DFT results

crystal	space group	system	functional	result
MgZrF₆	#123	(001) biaxial strain, ε∥ = +2.4%, ε⊥ = 0	r²SCAN	energy relative to the unstrained cell 14.29 meV/atom; mean in-plane stress, positive in tension 5.365 GPa
Zn₂HgP₆F₆	#12	-	rVV10	volume 16.4 Å³/atom
Ba₄YAsO₈	#65	-	LDA	volume 15.5 Å³/atom
Cu₂Se₃	#63	-	r²SCAN+rVV10	volume 21.3 Å³/atom